## keatite (O2Si) (space group P4_32_12, no. 96), palladium-on-silicon substitution (site 1 of 2), 1 out of 12
DFT-HSE06 results
substitution energy E_sub: 11.2 eV

## L12 AgPt3, tantalum-on-platinum substitution, 1 out of 24
DFT-r2SCAN results
density of states within about 0.4 eV of the Fermi energy: 0.694 states/eV per atom